Simulation summary

[r2SCAN meta-GGA] LaTiAsO2 in Cmcm, no. 63: reflectance (450 nm) = 38 %, reflectance (550 nm) = 33 %, reflectance (633 nm) = 34 %, reflectance (650 nm) = 34 %
[r2SCAN meta-GGA] CaMg2Ru in Cmcm, no. 63: volume = 22.1 Å³ per atom
[r2SCAN meta-GGA] K4B10O15(OH)4 in C2/c, no. 15: electrons per atom (filled shells, O 2p) = 4.9, band centre from the valence band top (filled shells, O 2p) = -3.05 eV
[r2SCAN meta-GGA] ScFe4Sn in F-43m: colour CIELAB (L*) = 79, colour CIELAB (a*) = 3, colour CIELAB (b*) = 4, colour CIELAB (C*) = 5